## hexagonal CsNdO₂ (No. 194)
PBE results
calculated density: 6.22 g/cc
formation energy with respect to competing phases: -38 meV atom⁻¹
lab value: CsNdO2 (β-RbScO2 type, P-6m2): density 6.28 g/cm³ (powder)

## tetragonal Cs₇Co₂Cl₆F₅ (No. 123)
r2SCAN results
calculated density: 4.05 g/cc
cohesive energy of the solid: 3.55 eV/atom

## tetragonal Ti₅Sn₂Si (No. 140)
PBE results
calculated density: 5.94 g/cc
formation energy with respect to competing phases: -28 meV atom⁻¹
cohesive energy of the solid: 5.19 eV/atom
total density of states (TDOS) at EF: 0.83 per eV per atom

## AgPbBr3 (R-3)
r2SCAN+rVV10 results
calculated density: 5.91 g/cc
cohesive energy of the solid: 2.91 eV/atom

## CaPtSi (P63/mmc)
PBE results
calculated density: 6.85 g/cc
formation energy with respect to competing phases: 51 meV atom⁻¹
cohesive energy of the solid: 4.93 eV/atom
total density of states (TDOS) at EF: 0.66 per eV per atom

## rhombohedral YCu₃S₃ (No. 148)
PBE results
calculated density: 5.02 g/cc
formation energy with respect to competing phases: -3 meV atom⁻¹
cohesive energy of the solid: 4.28 eV/atom
lab value: YCu3S3 (trigonal, P-3): density 4.7 g/cm³ (pycnometric)

## orthorhombic PdBr₂Cl (No. 71)
r2SCAN+rVV10 results
calculated density: 5.22 g/cc
formation energy with respect to competing phases: 20 meV atom⁻¹
cohesive energy of the solid: 2.61 eV/atom
total density of states (TDOS) at EF: 0.32 per eV per atom

## rhombohedral Ca₃Pa₂Si₁₀ (No. 166)
r2SCAN results
calculated density: 4.43 g/cc
formation energy with respect to competing phases: 75 meV atom⁻¹
cohesive energy of the solid: 4.77 eV/atom
total density of states (TDOS) at EF: 0.59 per eV per atom

## orthorhombic BaMgSnS₄ (No. 40)
r2SCAN+rVV10 results
calculated density: 3.54 g/cc
formation energy with respect to competing phases: 22 meV atom⁻¹
cohesive energy of the solid: 4.27 eV/atom

## TlPaF6 (P2/m)
r2SCAN results
calculated density: 6.72 g/cc
formation energy with respect to competing phases: 1 meV atom⁻¹
cohesive energy of the solid: 5.27 eV/atom

## trigonal Li₂TeI₆ (No. 162)
r2SCAN+rVV10 results
calculated density: 4.77 g/cc
cohesive energy of the solid: 2.31 eV/atom

## Na2ZnCl4 (Pnma)
r2SCAN results
calculated density: 2.40 g/cc
formation energy with respect to competing phases: -20 meV atom⁻¹
cohesive energy of the solid: 3.07 eV/atom

## tetragonal Re₁₁Pd₂Al₇ (No. 123)
PBE results
calculated density: 14.09 g/cc
cohesive energy of the solid: 6.21 eV/atom
total density of states (TDOS) at EF: 0.46 per eV per atom

## Ti3Zn2B5 (R-3m)
PBE results
calculated density: 5.17 g/cc
cohesive energy of the solid: 5.74 eV/atom
total density of states (TDOS) at EF: 0.25 per eV per atom

## monoclinic RuP₄H₄ (No. 12)
r2SCAN results
calculated density: 3.58 g/cc
formation energy with respect to competing phases: 88 meV atom⁻¹
cohesive energy of the solid: 3.45 eV/atom
total density of states (TDOS) at EF: 0.09 per eV per atom

## tetragonal KLiSe (No. 129)
r2SCAN results
calculated density: 2.84 g/cc
formation energy with respect to competing phases: -48 meV atom⁻¹
cohesive energy of the solid: 3.07 eV/atom